1. O vacancy–NH complex near the amorphous SiO2/amorphous InGaZnO4 interface (model 2), 1.3 Å into the amorphous InGaZnO4 from interface 2: HSE06 (remark: one site in one model; one charge is only metastable; the glass itself may hold the carrier; the passivant doesn't stay bonded at the defect; the defect moves or rebonds away from this site; includes a wider rearrangement of the stack; an unsure charge correction; this method missed its lab check) defect level (+5/+4) above EV of a-InGaZnO4 3.03 eV